Calculated properties

[r2SCAN] La4NiRh3 (#25): atomic volume = 23.5 Å3/atom
[r2SCAN] Pt9Cu3B5 (#189): compression modulus = 248 GPa
[r2SCAN] CaNiH3 (#221): magnetization M = 0.00 μB per atom
[r2SCAN] K2PbIn2O6 (#63): atomic volume = 16.1 Å3/atom